PBEsol run on CdZn5S4Se2 (space group P3m1) finished: volume = 21.1 Å^3/atom
PBEsol run on In₃AlP₂As₂ (space group R3m) finished: enthalpy of formation = -0.25 eV per atom
PBEsol run on Mg₄Zn₂S₃Se₃ (space group P3m1) finished: Debye temperature from elastic constants = 277.5 K
r2SCAN run on CdHg₃Te₂Se₂ (space group C2) finished: volume = 32.3 Å^3/atom
HSE03+SOC run on Li₂AgAsS₄ (space group I4̄2m) finished: theoretical smallest valence-to-conduction band gap at the same k-point = 2.729 eV
r2SCAN+rVV10 run on B₄P₃N (space group Imm2), (010) in-plane biaxial strain of +1% finished: lowest ω_opt(Γ) (< 0 if imaginary) = 63.32 1/cm
PBEsol run on TaNbAsN (space group Pmm2) finished: Debye temperature from elastic constants = 476.1 K
r2SCAN run on LuCuO₂ (space group P6₃/mmc), (101̄0) in-plane biaxial strain of -0.5% finished: E_strained − E_unstrained = 0.666 meV/atom, average in-plane stress (tensile positive) = -1.484 GPa
HSE03+SOC run on NaSrCaInBr₆ (space group R3), at the lattice parameters of NaCaCdInBr₆ finished: theoretical band gap = 3.71 eV
SOGGA run on wurtzite cadmium selenide, ε_[112̄0] = -2.25%, uniaxial finished: E_strained − E_unstrained = 1.976 meV/atom, stress along the uniaxial loading direction (positive for tension) = -0.946 GPa
PBEsol run on Sn₄Se₅ (space group I4/m), at the lattice parameters of Sn₄S₅ (remark: without LO-TO splitting) finished: highest-frequency Γ mode without LO–TO splitting = 172 1/cm
PBEsol run on Ag₃HF₂ (space group P3̄m1), at the lattice parameters of Na₃HF₂ finished: DOS within ~0.2 eV of EF = 0.099 states/eV per atom